Calculated properties

In₅Al₂P₄As₃ (R3m, No. 160), +1.6% biaxial strain in the (0001) plane
functional: hybrid DFT (HSE06)
cell volume per atom: 25.8 A^3/atom